According to r2SCAN+rVV10, the (110) surface of Sc5Te4 (space group I4/m) (ending in Te over Sc) has an azimuthally averaged tensile surface stress of -0.3 N/m.